Calculated properties

Compound  Case  Functional  Distance from the most positive H to its bonded O atom [angstrom]  Zero point energy EZP [kJ mol⁻¹]  Iron coordination number (CN)
[Fe(C₃H₄N₂)₃(H₂O)₃]3+ cation in aqueous media  octahedral, sextet, ligand bound by 3 ring N, protonated at ring N ×3; ligand, in any protonation state: imidazole  B3LYP-D4/C-PCM with no outer waters  0.972  774.5  6